First-principles data

r2SCAN predicts that Ca2Ta2O7 (calcium tantalum oxide) in Fd-3m (under an applied pressure of 5 GPa) (remark: without LO-TO splitting) has a top optical phonon of 938 cm⁻¹.
PET-OMat-S (machine-learned potential) predicts that Cu2HfSe3 (copper hafnium selenide) in P2_1/m (remark: without LO-TO splitting) has a top optical phonon of 247 cm⁻¹.